With PET-OMAD-S+D3(BJ) (machine-learned potential), we obtain for rhombohedral bismuth telluride (Bi8Te9) in R-3m, no. 166 ((0001) biaxial strain, ε = -2%) an energy relative to the unstrained cell of 3.303 meV/atom and a mean in-plane stress, positive in tension of -0.915 GPa.
Calculations on cubic intermetallic MgLi2Sn in Fm-3m, no. 225 with PW91 yield a density of states within about 0.2 eV of the Fermi level of 0.237 states/eV per atom and a mean Fermi velocity of 7.937 10⁵ m/s.
Calculations on GeSi7 in R3m (-2% biaxial strain in the (0001) plane) with GFN1-xTB (tight binding) yield a computed smallest direct gap of 0.949 eV.
With r²SCAN+rVV10, we obtain for orthorhombic ordered PbS0.875Se0.125 in Fmm2, no. 42 (remark: doubtful: it includes the strain energy of another functional's geometry) a formation energy of -0.69 eV/atom.
Calculations on trigonal WSeTe in P-3m1, no. 164 ((0001) biaxial strain, ε = +2%) with LDA yield a volume of 22.4 Å³/atom.
Calculations on Na2Mg2CTe in Pmm2 with PET-OMat-S (machine-learned potential) yield a volume of 24.7 Å³/atom.
With r2SCAN, we obtain for Y2GaInN4 in Cm a hole mass (harmonic mean over directions) of 0.600 m_e.
Calculations on NbVC in P3m1 with PBEsol yield a volume of 12.2 Å³/atom.